Computed values

InSbGeTe4 (R3m) / LAK / calculated band gap: 0.25 eV
Cd2SbAsBr2 (Pm) / SCAN0 / calculated band gap: 1.51 eV
TiAgAl₂ (P6̄m2, no. 187) / LAK / calculated band gap: 0.00 eV
AgIn₂Sn (P4mm, no. 99) / HSE06 / calculated band gap: 0.00 eV
NbLiCu₄ (F4̄3m, no. 216), in the unit cell of NbPdCu₄ / optB86b-vdW / calculated band gap: 0.00 eV
ordered In₀.₅Al₀.₅Te (R3̄m, no. 166) / HSE06 / calculated band gap: 0.00 eV
Cs4BeSb2 (R-3m) / v2-sregTM / calculated band gap: 1.08 eV
Mg₇In (P6̄m2, no. 187) / r2SCAN / calculated band gap: 0.00 eV
Rb₄SnPbAs₄ (I222, no. 23) / HSE06 / calculated band gap: 1.24 eV
TaRh₂B₄ (Immm, no. 71), +1.5% uniaxial strain parallel to [001] / LDA / calculated band gap: 0.00 eV
Pb₃SiO₈ (Immm, no. 71) / AM05 / calculated band gap: 0.00 eV
Cd₃Zn₃S₅Se (P3m1, no. 156) / HSE06 / calculated band gap: 2.27 eV
LaRh₂NiB (P4/mmm, no. 123) / HSE12 / calculated band gap: 0.00 eV
ZnIn₄N₄S (R3m, no. 160), +2% equibiaxial strain in (0001) / r2SCAN+SOC / calculated band gap: 0.00 eV
HfNbTiN₃ (P312, no. 149) / HSE06 / calculated band gap: 0.00 eV
PbZnTe2 (P-4m2), on the lattice of HgZnTe2 / HISS / calculated band gap: 0.43 eV